Calculated properties

* monoclinic Ge8SiSn (space group Cm): HISS (remark: doubtful: it includes the strain energy of another functional's geometry) energy relative to the composition-weighted average of Ge4Si and Ge4Sn in their C2/m forms 8.840 meV atom⁻¹